Computed values

r2SCAN run on VWRh₆ (No. 187) finished: stiffness coefficient c11 = 504 GPa, stiffness coefficient c12 = 187 GPa, stiffness coefficient c13 = 181 GPa, stiffness coefficient c33 = 564 GPa, stiffness coefficient c44 = 123 GPa
r2SCAN+U+rVV10 run on Sn₂MoF₈ (No. 2) finished: stiffness coefficient c45 = -4.8 GPa, stiffness coefficient c46 = 5.5 GPa, stiffness coefficient c56 = 1.3 GPa
r2SCAN+rVV10 run on C₅H₃N₂S₂ (No. 4) finished: stiffness coefficient c11 = 24.9 GPa, stiffness coefficient c12 = 3.0 GPa, stiffness coefficient c13 = 5.2 GPa, stiffness coefficient c22 = 43.3 GPa, stiffness coefficient c23 = 9.5 GPa, stiffness coefficient c33 = 33.1 GPa
r2SCAN run on LaPd₃O₄ (No. 223) finished: stiffness coefficient c11 = 226 GPa, stiffness coefficient c12 = 159 GPa, stiffness coefficient c44 = 55.4 GPa
r2SCAN run on Ca2InTaO6 (P21/c) finished: stiffness coefficient c46 = -1.4 GPa
r2SCAN run on Hf₂RhAl₃ (No. 194) finished: stiffness coefficient c11 = 260 GPa, stiffness coefficient c12 = 87.6 GPa, stiffness coefficient c13 = 92.8 GPa, stiffness coefficient c33 = 283 GPa, stiffness coefficient c44 = 108 GPa
r2SCAN+rVV10 run on Pb₂InBr₅ (No. 14) finished: stiffness coefficient c11 = 44.1 GPa, stiffness coefficient c12 = 21.9 GPa, stiffness coefficient c13 = 21.8 GPa, stiffness coefficient c22 = 35.3 GPa, stiffness coefficient c23 = 17.4 GPa, stiffness coefficient c33 = 38.7 GPa
r2SCAN run on YPd5Sn2 (Immm) finished: stiffness coefficient c44 = 34.8 GPa, stiffness coefficient c55 = 15.3 GPa, stiffness coefficient c66 = 48.5 GPa
r2SCAN+rVV10 run on Ge₂Sb₂Se₅ (No. 164) finished: stiffness coefficient c11 = 103 GPa, stiffness coefficient c12 = 25.5 GPa, stiffness coefficient c13 = 22.7 GPa, stiffness coefficient c33 = 49.8 GPa, stiffness coefficient c44 = 25.1 GPa, stiffness coefficient c14 = -10.7 GPa
r2SCAN run on La₄Ru₃ (No. 12) finished: stiffness coefficient c44 = 9.1 GPa, stiffness coefficient c55 = 17.0 GPa, stiffness coefficient c66 = 6.8 GPa, stiffness coefficient c15 = -2.9 GPa, stiffness coefficient c25 = -2.8 GPa, stiffness coefficient c35 = -0.9 GPa
r2SCAN run on BiTa₇O₁₉ (No. 182) (remark: elastically unstable) finished: stiffness coefficient c11 = 246 GPa, stiffness coefficient c12 = 277 GPa, stiffness coefficient c13 = 103 GPa, stiffness coefficient c33 = 394 GPa, stiffness coefficient c44 = 74.7 GPa
r2SCAN+U+rVV10 run on TiBr₃ (No. 2) finished: stiffness coefficient c45 = 0.0 GPa, stiffness coefficient c46 = 1.1 GPa, stiffness coefficient c56 = 0.0 GPa
r2SCAN+U run on PrMnGeO₅ (No. 2) finished: stiffness coefficient c11 = 207 GPa, stiffness coefficient c12 = 101 GPa, stiffness coefficient c13 = 82.0 GPa, stiffness coefficient c22 = 225 GPa, stiffness coefficient c23 = 76.8 GPa, stiffness coefficient c33 = 236 GPa
r2SCAN run on TbZn2 (Imma) finished: stiffness coefficient c11 = 154 GPa, stiffness coefficient c12 = 35.3 GPa, stiffness coefficient c13 = 49.7 GPa, stiffness coefficient c22 = 121 GPa, stiffness coefficient c23 = 51.6 GPa, stiffness coefficient c33 = 102 GPa
r2SCAN+U run on Fe2PdO5 (C2/c) finished: stiffness coefficient c44 = 88.5 GPa, stiffness coefficient c55 = 82.4 GPa, stiffness coefficient c66 = 77.0 GPa, stiffness coefficient c15 = 33.1 GPa, stiffness coefficient c25 = 11.6 GPa, stiffness coefficient c35 = -10.3 GPa
r2SCAN run on Mg₅PdAg₄ (No. 123) finished: stiffness coefficient c11 = 98.2 GPa, stiffness coefficient c12 = 63.9 GPa, stiffness coefficient c13 = 67.4 GPa, stiffness coefficient c33 = 86.1 GPa, stiffness coefficient c44 = 55.9 GPa, stiffness coefficient c66 = 50.0 GPa